We ran HSE06 on InAlN2 in I-42d and found that its net magnetization is 0.00 μ_B/atom.